Computed values

ScHf5N5 (C2/m), dilute Zn solute
functional: DFT (LDA)
heat of solution of Zn on Hf's site: 2.94 eV
heat of solution of Zn on Hf's site at saturation: 3.49 eV
change of volume by one atom of Zn on Hf's site: -2.6 Å³